With r2SCAN-D4//ωB97X-D3(BJ), we obtain for the gas-phase dissociative electron attachment e⁻ + HfEtCl3 → HfEtCl2 + Cl⁻ (remark: not checked against measurements) a thermodynamic threshold energy at 0 K of 1.88 eV.
With transition-state theory on r2SCAN+rVV10, we obtain for the reaction Si(OH)(OtBu)3 → C12H27O4Si* + H* (by C-H scission; Si(OH)(OtBu)3 = tris(tert-butoxy)(hydroxy)silane) on bare W(110) surface (in-plane cell area 1.13 nm², pressure of the gas 10 Pa) (remark: this method missed its lab check on sticking probabilities; assumes that the H is carried off; crowded by its periodic images; the adsorbed molecule has a nearly broken bond; with estimated vibrations) a log₁₀ of the net reaction rate per surface site (s⁻¹) at 150 °C, side reactions ignored of 4.2, a log₁₀ of the net reaction rate per surface site (s⁻¹) at 250 °C, side reactions ignored of 4.2, a log₁₀ of the net reaction rate per surface site (s⁻¹) at 350 °C, side reactions ignored of 4.1 and a log₁₀ of the net reaction rate per surface site (s⁻¹) at 450 °C, side reactions ignored of 4.1.
Calculations on SiHMe3 adsorbed on bare TiN(111), ending in Ti (coverage 1.08 × 10¹⁴ cm⁻², molecular state) with vdW-DF2 (remark: the same calculation in r2SCAN+rVV10 missed its lab check; at best metastable, as a reacted form is lower in r2SCAN+rVV10) yield an E_ads (negative for stable adsorption) of -0.54 eV.
With ωB97M-V//ωB97X-D3(BJ), we obtain for the loss of H⁻ from AlH(SH) on gas-phase electron attachment to leave neutral Al(SH) (remark: not checked against measurements) a thermodynamic threshold energy at 0 K of 0.86 eV.
Calculations on the aqueous oxidation of the Si-Si bond of Si(SiH3)2F-SiH3 (a cluster model of silicon) by H2O2 (3 further explicit waters, etchant at 1 mol/L, multistep oxidation) with LC-ωPBE-D3(BJ)/SMD//B3LYP-D4 (remark: this method missed its lab check; the change with temperature is unreliable) yield a decadic logarithm of the Eyring–Polanyi rate per bond in s⁻¹ at 80 °C with etchant at 1 mol dm⁻³ of -1.7.
Calculations on an isolated neutral Cl–Ru atom pair (lowest electronic state identified) with scalar-relativistic r2SCAN yield a HOMO level at 0.6 Å separation of -5.62 eV, a HOMO level at 0.7 Å separation of -5.86 eV, a HOMO level at 0.8 Å separation of -5.02 eV, a HOMO level at 0.9 Å separation of -4.20 eV, a HOMO level at 1 Å separation of -4.49 eV and a HOMO level at 1.1 Å separation of -5.09 eV.
Calculations on Al (Fm-3m) (in compression along [111], other stresses relaxed) with r2SCAN yield a true stress in compression at 0.8% strain of 1.02 GPa, a true stress in compression at 2% strain of 2.62 GPa, a true stress in compression at 4% strain of 5.48 GPa, a true stress in compression at 6% strain of 8.67 GPa, a true stress in compression at 8% strain of 12.2 GPa and a true stress in compression at 10% strain of 15.3 GPa.
With RPBE, we obtain for the Σ3 (110) twist grain boundary in bcc Nb (remark: the same calculation in r2SCAN missed its lab check) a grain boundary formation energy of 0.248 J m-2.
With r2SCAN+rVV10, we obtain for Ca-doped polar orthorhombic Hf0.5Zr0.5O2 (Pca2₁) with Ca on 3.12% of cation sites and charge-compensating vacancies on 1.56% of O sites (on a (111) polar-phase template at +3% epitaxial strain, in its own energetically favored orientation, one Zr16Hf15CaO63 quasirandom configuration) a cell volume normalized per cation site of 34.75 Å3 and a σ_in-plane, mean (+ tensile, − compressive) of 8.5 GPa.
Calculations on aqueous-phase [Fe(NH3)2(H2O)4]3+ (octahedrally coordinated, sextet spin state) with ωB97M-V/SMD//B3LYP-D4 with no outer waters yield a HOMO eigenvalue of -11.776 eV, an E(LUMO) (may correspond to a diffuse state) of -2.397 eV, a solvation free energy (continuum model) of -1901.0 kJ mol⁻¹ and a μ (center-of-mass origin) of 2.96 D.
Calculations on MgAg2In (Fm-3m) ((110) top surface, current in that plane and perpendicular to [1-10], single crystal with fully diffuse surfaces) with r2SCAN + a Boltzmann size-effect model (remark: not checked against measurements; its bulk resistivity comes from a calculation that missed its lab check; the lattice has imaginary phonons at 295 K in one or more functionals) yield a 295 K resistivity of a square nanowire, 5 nm × 5 nm cross-section of 29.5 μΩ·cm, a 295 K resistivity of a square nanowire, 10 nm × 10 nm cross-section of 18.1 μΩ·cm and a 295 K resistivity of a square nanowire, 20 nm × 20 nm cross-section of 12.3 μΩ·cm.
Calculations on an O atom (bonded to 1 In and 2 Ga at 1.84 to 2.26 Å) in low-density a-InGaZnO4 (ρ = 5.53 g/cm³) (quenched, defect-free, sample ID 1) with LAK on r2SCAN geometries (remark: such values missed their lab check; a learned potential made the glass) yield a nuclear quadrupole coupling constant C_Q of ¹⁷O of 4.68 MHz.